ωB97X-D3(BJ) run on the gas-phase abstraction Rh(acac)(cod) + CH3 → Rh(cyclo[CH2CH2CHCHCH2CHCHCH])(acac) + CH4, acac: acetylacetonate, cod: 1,5-cyclooctadiene finished: length of the reacting C–H bond in the first reactant = 1.11 Å, MBO(C–H) for the reacting bond in the first reactant = 0.94, Rh Hirshfeld charge (first reactant) = 0.34 e, Hirshfeld charge of the reaction-site C atom in the first reactant = -0.07 e
ωB97X-D3(BJ) run on product complex of the gas-phase abstraction Ti(CH3CH(CH3)O)4 + OH → Ti(CH3CH(CH2)O)(CH3CH(CH3)O)3 + H2O, multiplicity = 2 finished: distance between the C and H atoms whose bond is broken in the reaction = 3.70 Å, MBO(C–H) for the bond broken during the reaction = 0.00, d(O–H) for the bond formed by the reaction = 0.98 Å, O-H MBO (bond formed on reaction) = 0.97
ωB97X-D3(BJ) run on the transition state of the gas-phase oxidative addition Ir(EtCp)(CO) + CH4 → IrH(EtCp)(CH3)(CO), triplet path finished: bond-breaking C···H distance = 1.58 Å, bond order (Mayer) of the C–H bond undergoing cleavage = 0.36, Ir-C distance (forming bond) = 2.23 Å, Mayer bond order of the incipient Ir···C bond = 0.56, Ir-H distance (forming bond) = 1.60 Å, Mayer bond order of the incipient Ir···H bond = 0.63
ωB97X-D3(BJ) run on the gas-phase abstraction Nb(N(CH3)2)5 + H → Nb(CH3NCH2)(N(CH3)2)4 + H2 finished: length of the reacting C–H bond in the first reactant = 1.10 Å, MBO(C–H) for the reacting bond in the first reactant = 0.96, Nb Hirshfeld charge (first reactant) = 0.85 e, Hirshfeld charge of the reaction-site C atom in the first reactant = -0.08 e
ωB97X-D3(BJ) run on homogeneous gas reaction Sn(CH3)4 + OH → Sn(CH2)(CH3)3 + H2O (abstraction route) finished: length of the reacting C–H bond in the first reactant = 1.10 Å, MBO(C–H) for the reacting bond in the first reactant = 0.95, Sn Hirshfeld charge (first reactant) = 0.52 e, Hirshfeld charge of the reaction-site C atom in the first reactant = -0.26 e
ωB97X-D3(BJ) run on the transition state of the gas-phase abstraction Rh(MeCp)(chd) + OH → Rh(cyclo[CH2CHCHCHCHCH])(MeCp) + H2O, doublet path; chd: 1,3-cyclohexadiene finished: bond-breaking C···H distance = 1.37 Å, bond order (Mayer) of the C–H bond undergoing cleavage = 0.51, O-H distance (forming bond) = 1.23 Å, Mayer bond order of the incipient O···H bond = 0.45
ωB97X-D3(BJ) run on the gas-phase abstraction Si(CH3)4 + H → Si(CH2)(CH3)3 + H2 finished: length of the reacting C–H bond in the first reactant = 1.10 Å, MBO(C–H) for the reacting bond in the first reactant = 0.93, Hirshfeld charge of the reaction-site C atom in the first reactant = -0.24 e
ωB97X-D3(BJ) run on homogeneous gas reaction SiCl(CH3)3 + CF3 → SiCl(CH2)(CH3)2 + CHF3 (abstraction route) finished: length of the reacting C–H bond in the first reactant = 1.10 Å, MBO(C–H) for the reacting bond in the first reactant = 0.93, Hirshfeld charge of the reaction-site C atom in the first reactant = -0.24 e
ωB97X-D3(BJ) run on the transition state of the gas-phase abstraction Cu(P(CH3)3)Cp + NH2 → Cu(P(CH2)(CH3)2)Cp + NH3, doublet path finished: bond-breaking C···H distance = 1.51 Å, bond order (Mayer) of the C–H bond undergoing cleavage = 0.50, N-H distance (forming bond) = 1.25 Å, Mayer bond order of the incipient N···H bond = 0.49
ωB97X-D3(BJ) run on the gas-phase abstraction Sb(N(CH3)2)3 + CH3 → Sb(CH3NCH2)(N(CH3)2)2 + CH4 finished: length of the reacting C–H bond in the first reactant = 1.11 Å, MBO(C–H) for the reacting bond in the first reactant = 0.95, Sb Hirshfeld charge (first reactant) = 0.45 e, Hirshfeld charge of the reaction-site C atom in the first reactant = -0.08 e
ωB97X-D3(BJ) run on the gas-phase abstraction Cu(hfac)(cod) + OH → Cu(cyclo[CH2CH2CHCHCH2CHCHCH])(hfac) + H2O, cod: 1,5-cyclooctadiene, hfac: hexafluoroacetylacetonate finished: length of the reacting C–H bond in the first reactant = 1.10 Å, MBO(C–H) for the reacting bond in the first reactant = 0.95, Cu Hirshfeld charge (first reactant) = 0.42 e, Hirshfeld charge of the reaction-site C atom in the first reactant = -0.07 e
ωB97X-D3(BJ) run on the transition state of the gas-phase abstraction Mo((CH3)3CN)2(N(CH3)2)2 + CH3 → Mo((CH3)3CN)2(CH3NCH2)(N(CH3)2) + CH4, doublet path finished: bond-breaking C···H distance = 1.27 Å, bond order (Mayer) of the C–H bond undergoing cleavage = 0.62, C-H distance (forming bond) = 1.47 Å, Mayer bond order of the incipient C···H bond = 0.42
ωB97X-D3(BJ) run on the gas-phase abstraction Mo(PhEt)2 + CH3 → Mo(cyclo[C(CH2CH2)CHCHCHCHCH])(PhEt) + CH4, PhEt: ethylbenzene finished: length of the reacting C–H bond in the first reactant = 1.10 Å, MBO(C–H) for the reacting bond in the first reactant = 0.97, Mo Hirshfeld charge (first reactant) = 0.24 e, Hirshfeld charge of the reaction-site C atom in the first reactant = -0.12 e
ωB97X-D3(BJ) run on homogeneous gas reaction Nb(CH3)3Cl2 + OH → Nb(CH2)(CH3)2Cl2 + H2O (abstraction route) finished: length of the reacting C–H bond in the first reactant = 1.10 Å, MBO(C–H) for the reacting bond in the first reactant = 0.92, Nb Hirshfeld charge (first reactant) = 0.79 e, Hirshfeld charge of the reaction-site C atom in the first reactant = -0.28 e
ωB97X-D3(BJ) run on gas-phase abstraction Rh(EtCp)(cod) + CH3 → Rh(cyclo[CH2CH2CHCHCH2CHCHCH])(EtCp) + CH4, cod: 1,5-cyclooctadiene finished: length of the reacting C–H bond in the first reactant = 1.10 Å, MBO(C–H) for the reacting bond in the first reactant = 0.93, Rh Hirshfeld charge (first reactant) = 0.35 e, Hirshfeld charge of the reaction-site C atom in the first reactant = -0.08 e
ωB97X-D3(BJ) run on the transition state of the gas-phase abstraction Sc(acac)3 + H → Sc(CH3C(O)CHC(CH2)O)(acac)2 + H2, doublet path; acac: acetylacetonate finished: bond-breaking C···H distance = 1.32 Å, bond order (Mayer) of the C–H bond undergoing cleavage = 0.51, forming H–H bond length = 0.96 Å, Mayer bond order of the forming H-H bond = 0.48
ωB97X-D3(BJ) run on product complex of the gas-phase abstraction MoO2(acac)2 + OH → MoO2(CH3C(O)CHC(CH2)O)(acac) + H2O, doublet; acac: acetylacetonate finished: distance between the C and H atoms whose bond is broken in the reaction = 4.74 Å, MBO(C–H) for the bond broken during the reaction = 0.00, d(O–H) for the bond formed by the reaction = 0.97 Å, O-H MBO (bond formed on reaction) = 1.00
ωB97X-D3(BJ) run on the transition state of the gas-phase abstraction SiH(N(CH3)2)3 + CH3 → SiH(N(CH2)(CH3))(N(CH3)2)2 + CH4, doublet path finished: bond-breaking C···H distance = 1.28 Å, bond order (Mayer) of the C–H bond undergoing cleavage = 0.60, C-H distance (forming bond) = 1.46 Å, Mayer bond order of the incipient C···H bond = 0.45
ωB97X-D3(BJ) run on product adduct of the vapor-phase abstraction step Zn(C2H5)2 + O → Zn(C2H4)(C2H5) + OH, triplet spin state finished: distance between the C and H atoms whose bond is broken in the reaction = 4.90 Å, MBO(C–H) for the bond broken during the reaction = 0.00, d(O–H) for the bond formed by the reaction = 0.96 Å, O-H MBO (bond formed on reaction) = 0.96